1. hexagonal Sc3In in P63/mmc: derived from the RPA on formation and cohesion (on r²SCAN's orbitals) compound formation energy per indium atom in the random phase approximation -1.06 eV
2. InSb in P-3m1: derived from the RPA on formation and cohesion (on r²SCAN's orbitals) compound formation energy per indium atom in the random phase approximation -0.22 eV